First-principles data

According to DFT-PBEsol, CaPbZrHfO6 [R3m] (remark: doubtful: it includes the strain energy of another functional's geometry) has an alloy formation enthalpy from the R3m parent compounds Pb2ZrHfO6 and Ca2ZrHfO6 of 2.351 meV/atom.